Computed values

rhombohedral LiNbCl<sub>6</sub> [R-3, no. 148] / r²SCAN+rVV10 / mass density 2.83 g/cm³ / energy relative to competing phases 21 meV atom⁻¹ / cohesive energy per atom 3.73 eV atom⁻¹
orthorhombic Cr<sub>2</sub>NiB<sub>2</sub> [Immm, no. 71] / r²SCAN / mass density 6.74 g/cm³ / energy relative to competing phases 2 meV atom⁻¹ / cohesive energy per atom 5.15 eV atom⁻¹
CsBaCl3 [P213] / GGA-PBE / mass density 2.85 g/cm³ / energy relative to competing phases 42 meV atom⁻¹ / cohesive energy per atom 3.72 eV atom⁻¹
CsMoF4 [P-62m] / r²SCAN / mass density 4.36 g/cm³ / energy relative to competing phases 29 meV atom⁻¹ / cohesive energy per atom 4.43 eV atom⁻¹
CsCu2I3 [Cmcm] / r²SCAN / mass density 4.96 g/cm³ / energy relative to competing phases 1 meV atom⁻¹ / cohesive energy per atom 2.78 eV atom⁻¹; vs measured: density = 5.01 g/cm³ (single crystal)
tetragonal InPO<sub>4</sub> [I-4, no. 82] / GGA-PBE / mass density 3.20 g/cm³ / cohesive energy per atom 4.98 eV atom⁻¹; vs measured: InPO4 (orthorhombic, Cmcm): density = 4.9 g/cm³ (298 K)
BS2ClF6 [P1] / rev-vdW-DF2 / mass density 2.14 g/cm³
CaMgSi2As4 [I-4] / r²SCAN / mass density 3.64 g/cm³ / energy relative to competing phases 95 meV atom⁻¹ / cohesive energy per atom 3.58 eV atom⁻¹
Cs₂ThF₆ [P3̄, #147] / r²SCAN / mass density 5.22 g/cm³ / energy relative to competing phases 76 meV atom⁻¹ / cohesive energy per atom 5.19 eV atom⁻¹
orthorhombic Zn<sub>2</sub>FeOCl<sub>5</sub> [Amm2, no. 38] / r²SCAN+U+rVV10 / mass density 3.21 g/cm³ / energy relative to competing phases 52 meV atom⁻¹
triclinic Cs<sub>3</sub>NiO<sub>2</sub>(O<sub>2</sub>)<sub>2</sub> [P-1, no. 2] / r²SCAN+U / mass density 3.46 g/cm³ / energy relative to competing phases 40 meV atom⁻¹
monoclinic Pt<sub>4</sub>B<sub>3</sub> [Cm, no. 8] / GGA-PBE / mass density 13.86 g/cm³ / energy relative to competing phases 98 meV atom⁻¹ / cohesive energy per atom 5.96 eV atom⁻¹ / density of states at the Fermi energy 0.24 per eV per atom